Simulation summary

With PBEsol, we obtain for Si: silicon with 1 B and 1 P added, and 4 Si removed, structure 9123a6 a net change in energy since the start of -0.30 eV.